Simulation summary

DFT (PBEsol) run on PbV₁₂As₃ in Fm3̄, cubic finished: calculated band-gap energy = 0.00 eV
OFR2 run on RbTiBr3 in P63/mmc, -2.4% biaxial strain in the (11-20) plane, other dimensions held finished: density of electronic states g(E) within roughly 0.2 eV on either side of the Fermi level = 0.444 states/eV per atom